{"formula": "2H-MoS2 (P63/mmc) with Sb on 2.08% of the S sites (7.7×10²⁰ cm⁻³)", "case": "bulk layered crystal, periodic array of neutral dopants, at the undoped r2SCAN+rVV10 lattice, no spin-orbit coupling", "xc": "HSE06 on r2SCAN+rVV10 geometries", "remark": "not checked against measurements; its carriers are neither clearly free nor bound", "energy of the conduction valley at K relative to the band edge in the undoped host [eV]": 0.001, "variation with doping of Ec,K − E_CBM [eV]": 0.053}
{"formula": "MoS2 (2H polytype, P63/mmc) containing 3.7×10²⁰ Zr atoms per cm³ on 2% of its Mo lattice sites", "case": "bulk layered crystal, periodic array of neutral dopants, at the undoped r2SCAN+rVV10 lattice, no spin-orbit coupling", "xc": "r2SCAN on r2SCAN+rVV10 geometries", "remark": "not checked against measurements; its carriers just fill a band of the ordered array, and might be free in a random alloy", "energy of the conduction valley at K relative to the band edge in the undoped host [eV]": 0.064, "variation with doping of Ec,K − E_CBM [eV]": 0.007}